DFT results

HSEsol gives KTlCdSnTe4 (001) (space group I222, orthorhombic) (t_film = 12.7 Å) a computed bandgap of 1.85 eV. PBEsol+DMFT predicts that Co2PdNi (100) (space group I-4m2, tetragonal) (t_film = 5.4 Å) has a computed bandgap of 0.00 eV. PBEsol gives MgSc2Au4In (11-20) (space group R-3m, rhombohedral) (t_film = 7.0 Å) a computed bandgap of 0.00 eV. r2SCAN predicts that CuSn2As3 (010) (space group Cc, monoclinic) (t_film = 18.7 Å) has a computed bandgap of 0.00 eV. PBEsol predicts that BaGe7As12 (space group R-3) has a computed bandgap of 0.65 eV. PBEsol predicts that NbAu2Ag (110) (space group P4/mmm, tetragonal) (t_film = 6.1 Å) has a computed bandgap of 0.00 eV. HSE06 predicts that a (001) film of RbNaCdO2 (~7 Å thick, indexed on the ordered crystal's axes, outermost Rb replaced by Tl) has a computed bandgap of 2.85 eV. HSE12 predicts that FeSeS (001) (space group P213, cubic) (t_film = 11.0 Å) has a computed bandgap of 3.03 eV.